DFT results

[r²SCAN+rVV10] C₂₄H₃₀F₈N₂O₆ (space group #2): C 2p orbital occupancy per atom = 2.6, mean energy of the filled carbon 2p states measured from the valence band edge = -6.01 eV, H 1s orbital occupancy per atom = 0.7, mean energy of the filled hydrogen 1s states measured from the valence band edge = -5.92 eV, O 2p orbital occupancy per atom = 4.4, mean energy of the filled oxygen 2p states measured from the valence band edge = -4.12 eV
[DFT-r2SCAN] La3Mg2Zn7 (space group R-3m): La 5d orbital occupancy per atom = 3.0, mean energy of the filled lanthanum 5d states measured from the Fermi level = -1.71 eV, La 4f orbital occupancy per atom = 0.2, mean energy of the filled lanthanum 4f states measured from the Fermi level = -1.04 eV, Zn 3d orbital occupancy per atom = 10, mean energy of the filled zinc 3d states measured from the Fermi level = -7.22 eV
[DFT-r2SCAN] V₆MnIn (space group #200): V 3d orbital occupancy per atom = 4.0, mean energy of the filled vanadium 3d states measured from the Fermi level = -1.58 eV, Mn 3d orbital occupancy per atom = 5.7, mean energy of the filled manganese 3d states measured from the Fermi level = -2.67 eV, In 5s orbital occupancy per atom = 1.2, mean energy of the filled indium 5s states measured from the Fermi level = -6.96 eV
[DFT-r2SCAN] V₂ZnGa (space group #123): Ga 4p orbital occupancy per atom = 2.9, mean energy of the filled gallium 4p states measured from the Fermi level = -3.56 eV
[r²SCAN+U] Li₄MnFe₃(BO₃)₄ (space group #1): O 2p orbital occupancy per atom = 5.1, mean energy of the filled oxygen 2p states measured from the valence band edge = -4.58 eV
[DFT-r2SCAN] ZrRh₂Pt (space group #123): Zr 4d orbital occupancy per atom = 2.9, mean energy of the filled zirconium 4d states measured from the Fermi level = -3.10 eV, Rh 4d orbital occupancy per atom = 8.3, mean energy of the filled rhodium 4d states measured from the Fermi level = -2.60 eV, Pt 5d orbital occupancy per atom = 8.8, mean energy of the filled platinum 5d states measured from the Fermi level = -3.80 eV
[DFT-r2SCAN] LuCu2 (space group Imma): Lu 5d orbital occupancy per atom = 2.3, mean energy of the filled lutetium 5d states measured from the Fermi level = -2.62 eV, Lu 4f orbital occupancy per atom = 14, mean energy of the filled lutetium 4f states measured from the Fermi level = -5.04 eV, Cu 3d orbital occupancy per atom = 9.7, mean energy of the filled copper 3d states measured from the Fermi level = -3.33 eV
[DFT-r2SCAN] Y₂Ni₂Al (space group #15): Y 4d orbital occupancy per atom = 2.1, mean energy of the filled yttrium 4d states measured from the Fermi level = -2.17 eV, Ni 3d orbital occupancy per atom = 8.9, mean energy of the filled nickel 3d states measured from the Fermi level = -2.03 eV, Al 3p orbital occupancy per atom = 2.5, mean energy of the filled aluminum 3p states measured from the Fermi level = -2.48 eV
[DFT-r2SCAN] Na2In2B2P4O16(OH)2 (space group P21/c): B 2p orbital occupancy per atom = 1.1, mean energy of the filled boron 2p states measured from the valence band edge = -6.29 eV, P 3p orbital occupancy per atom = 1.1, mean energy of the filled phosphorus 3p states measured from the valence band edge = -4.96 eV, O 2p orbital occupancy per atom = 5.0, mean energy of the filled oxygen 2p states measured from the valence band edge = -2.71 eV
[r²SCAN+rVV10] C₁₃H₁₆N₂S (space group #2): C 2p orbital occupancy per atom = 2.8, mean energy of the filled carbon 2p states measured from the valence band edge = -5.05 eV, H 1s orbital occupancy per atom = 0.7, mean energy of the filled hydrogen 1s states measured from the valence band edge = -5.54 eV, N 2p orbital occupancy per atom = 3.5, mean energy of the filled nitrogen 2p states measured from the valence band edge = -6.01 eV
[DFT-r2SCAN] CdPdTeO₆ (space group #163): Te 5p orbital occupancy per atom = 1.2, mean energy of the filled tellurium 5p states measured from the valence band edge = -5.53 eV, O 2p orbital occupancy per atom = 5.0, mean energy of the filled oxygen 2p states measured from the valence band edge = -2.91 eV
[DFT-r2SCAN] Zr₅Co₂Rh (space group #140): Zr 4d orbital occupancy per atom = 3.1, mean energy of the filled zirconium 4d states measured from the Fermi level = -2.03 eV, Co 3d orbital occupancy per atom = 7.9, mean energy of the filled cobalt 3d states measured from the Fermi level = -1.94 eV, Rh 4d orbital occupancy per atom = 8.3, mean energy of the filled rhodium 4d states measured from the Fermi level = -3.11 eV
[r²SCAN+rVV10] BaAu₄SnSb₂ (space group #123): Sn 5p orbital occupancy per atom = 3.0, mean energy of the filled tin 5p states measured from the Fermi level = -3.61 eV, Sb 5s orbital occupancy per atom = 1.8, mean energy of the filled antimony 5s states measured from the Fermi level = -9.84 eV, Sb 5p orbital occupancy per atom = 3.8, mean energy of the filled antimony 5p states measured from the Fermi level = -3.65 eV
[r²SCAN+rVV10] Zn₃AsICl₂ (space group #6): I 5p orbital occupancy per atom = 5.5, mean energy of the filled iodine 5p states measured from the valence band edge = -3.03 eV, Cl 3p orbital occupancy per atom = 5.7, mean energy of the filled chlorine 3p states measured from the valence band edge = -4.12 eV
[DFT-r2SCAN] Mg2Ni2AgZn5 (space group P4/mbm): Ni 3d orbital occupancy per atom = 9.1, mean energy of the filled nickel 3d states measured from the Fermi level = -1.87 eV, Ag 4d orbital occupancy per atom = 9.9, mean energy of the filled silver 4d states measured from the Fermi level = -5.47 eV, Zn 3d orbital occupancy per atom = 10, mean energy of the filled zinc 3d states measured from the Fermi level = -7.71 eV
[DFT-r2SCAN] Pb2(CO3)Cl2 (space group P4/mbm): Pb 6s orbital occupancy per atom = 1.9, mean energy of the filled lead 6s states measured from the valence band edge = -5.44 eV, Pb 6p orbital occupancy per atom = 0.9, mean energy of the filled lead 6p states measured from the valence band edge = -2.91 eV, C 2p orbital occupancy per atom = 1.4, mean energy of the filled carbon 2p states measured from the valence band edge = -5.99 eV
[DFT-r2SCAN] La₃Pd₃Cu (space group #12): Cu 3d orbital occupancy per atom = 9.7, mean energy of the filled copper 3d states measured from the Fermi level = -3.07 eV
[DFT-r2SCAN] SnV₄Se₈ (space group #12): Sn 5s orbital occupancy per atom = 1.6, mean energy of the filled tin 5s states measured from the Fermi level = -6.42 eV, Sn 5p orbital occupancy per atom = 1.8, V 3d orbital occupancy per atom = 3.7, mean energy of the filled vanadium 3d states measured from the Fermi level = -1.99 eV, Se 4p orbital occupancy per atom = 4.5
[DFT-r2SCAN] BaMg₉Al₃ (space group #12): Ba 5p orbital occupancy per atom = 6.0, mean energy of the filled barium 5p states measured from the Fermi level = -13.63 eV, Al 3p orbital occupancy per atom = 3.4, mean energy of the filled aluminum 3p states measured from the Fermi level = -2.58 eV
[r²SCAN+U+rVV10] RbLiMn2Cl6 (space group C2/c): Rb 4p orbital occupancy per atom = 6.0, mean energy of the filled rubidium 4p states measured from the valence band edge = -8.57 eV, Mn 3d orbital occupancy per atom = 5.2, mean energy of the filled manganese 3d states measured from the valence band edge = -2.42 eV, Cl 3p orbital occupancy per atom = 5.7, mean energy of the filled chlorine 3p states measured from the valence band edge = -1.73 eV
[DFT-r2SCAN] Hf₂Fe₃Ir (space group #166): Hf 5d orbital occupancy per atom = 3.1, mean energy of the filled hafnium 5d states measured from the Fermi level = -2.69 eV, Fe 3d orbital occupancy per atom = 6.7, mean energy of the filled iron 3d states measured from the Fermi level = -2.87 eV, Ir 5d orbital occupancy per atom = 7.9, mean energy of the filled iridium 5d states measured from the Fermi level = -3.81 eV
[r²SCAN+rVV10] K₃OCl (space group #62): K 3p orbital occupancy per atom = 6.0, mean energy of the filled potassium 3p states measured from the valence band edge = -13.90 eV, O 2p orbital occupancy per atom = 5.4, mean energy of the filled oxygen 2p states measured from the valence band edge = -0.44 eV, Cl 3p orbital occupancy per atom = 5.7, mean energy of the filled chlorine 3p states measured from the valence band edge = -4.38 eV
[r²SCAN+rVV10] W3Te2Se2S2 (space group P3m1): W 5d orbital occupancy per atom = 5.0, mean energy of the filled tungsten 5d states measured from the valence band edge = -3.42 eV, Te 5s orbital occupancy per atom = 1.8, mean energy of the filled tellurium 5s states measured from the valence band edge = -11.45 eV, Te 5p orbital occupancy per atom = 4.1, mean energy of the filled tellurium 5p states measured from the valence band edge = -3.45 eV
[DFT-r2SCAN] Ce₆Mg₂₃Ge (space group #225): Ge 4p orbital occupancy per atom = 3.0, mean energy of the filled germanium 4p states measured from the Fermi level = -1.52 eV